According to SevenNet-0 (machine-learned potential), Ir5Pt (space group No. 65) (remark: without LO-TO splitting) has a highest phonon wavenumber at q = 0 (without LO–TO splitting) of 174 cm⁻¹.

According to GGA-PBEsol, Ge2PbSn (space group No. 115) (remark: without LO-TO splitting) has a highest phonon wavenumber at q = 0 (without LO–TO splitting) of 211 cm⁻¹.

According to rVV10, Bi3AsS6 (space group R3m) (remark: without LO-TO splitting) has a highest phonon wavenumber at q = 0 (without LO–TO splitting) of 265 cm⁻¹.

At the EAM (force field) level, MgTi5 (space group No. 187) (at 10 GPa) (remark: without LO-TO splitting) shows a highest phonon wavenumber at q = 0 (without LO–TO splitting) of 363 cm⁻¹.